Simulation summary

* NaLiSc2S4 (space group #156), 4 GPa: HSE06 calculated band gap 2.37 eV
* SNF (space group P-421c), at 3 GPa: rev-vdW-DF2 onset of strong absorption (10 per μm) 3.985 eV, reflectance at 589 nm 13.74 %, refractive index at 589 nm 2.178, extinction coefficient at 589 nm 0.000, refractive index at 193 nm 1.894, extinction coefficient at 193 nm 0.587